Computed values

- Zn₃HgTe₄ (#121), H interstitial: r2SCAN+rVV10, against HSE06's band edges donor energy level below the bottom of the conduction band 0.65 eV, acceptor level above the VBM 0.98 eV, ionisation energy of the defect's deepest level with respect to the closer band edge 0.65 eV, formation energy of H_i⁺ at the VBM 1.12 eV
- K₃SbO (#8), H interstitial: r2SCAN+rVV10, against HSE06's band edges donor energy level below the bottom of the conduction band 1.00 eV, acceptor level above the VBM 0.67 eV, ionisation energy of the defect's deepest level with respect to the closer band edge 0.67 eV, formation energy of H_i⁺ at the VBM 0.36 eV
- Cd₃Mg₃Cs₄Te₈ (#23), Na-for-Mg substitution: r2SCAN+rVV10, against HSE06's band edges donor energy level below the bottom of the conduction band 2.21 eV, acceptor level above the VBM 0.71 eV, ionisation energy of the defect's deepest level with respect to the closer band edge 0.71 eV
- Re₃Mo₃InTe₆Se₂ (#146), H interstitial: r2SCAN+rVV10, against HSE06's band edges donor energy level below the bottom of the conduction band 0.38 eV, acceptor level above the VBM 0.76 eV, ionisation energy of the defect's deepest level with respect to the closer band edge 0.38 eV, formation energy of H_i⁺ at the VBM 1.06 eV
- ThGa₂I₆ (#14), Te-for-I substitution: r2SCAN+rVV10, against HSE06's band edges donor energy level below the bottom of the conduction band 2.19 eV, acceptor level above the VBM 0.97 eV, ionisation energy of the defect's deepest level with respect to the closer band edge 0.97 eV
- Cu₂AgCs₃Te₂S (#63), Ni-for-Cu substitution: r2SCAN, against HSE06's band edges donor energy level below the bottom of the conduction band 2.00 eV, acceptor level above the VBM 1.91 eV, ionisation energy of the defect's deepest level with respect to the closer band edge 0.69 eV, photon energy ħω_max at the maximum of the defect emission band 1.55 eV, classical capture barrier 1.68 eV
- As4S6 (Fd-3m), As on S's site: r2SCAN+rVV10, against HSE06's band edges donor energy level below the bottom of the conduction band 1.56 eV, acceptor level above the VBM 2.12 eV, ionisation energy of the defect's deepest level with respect to the closer band edge 1.41 eV, photon energy ħω_max at the maximum of the defect emission band 1.66 eV, classical capture barrier 1.49 eV
- AlInO₃ (#194), H interstitial: r2SCAN, against HSE06's band edges donor energy level below the bottom of the conduction band 0.41 eV, ionisation energy of the defect's deepest level with respect to the closer band edge 0.41 eV, acceptor level above the VBM 3.64 eV, H⁺ interstitial formation energy at the top of the valence band (chemical potential from H₂ gas) -1.36 eV